formula, symmetry, method, remark, hole mass (harmonic mean over directions) [m_e]
GeIn4S10Si, "P1, No. 1", DFT (r2SCAN), doubtful, 0.953
Ga3In3S2Te4, "Cm, No. 8", r2SCAN+D3(BJ), -, 0.664